First-principles data

A surface Cu atom (bonded to 9 Cu, and to Br of the adsorbate; level with the adsorbate-free surface's top heavy atom; one of 4 alike) beside reacted BBr3 (split into BBr2 (on Cu) and Br (on Cu)) on bare (111)-oriented copper surface (coverage 1.14 per nm²) was studied in RPBE ΔSCF on r2SCAN+rVV10 geometries (remark: its lab check passed, but had no case like this; other products may be lower), where its Cu 2p3/2 core-electron binding energy (CEBE) from EF on a scale anchored to one measured line equals 932.61 eV and its ΔEB(Cu 2p3/2) relative to the substrate line equals -0.20 eV.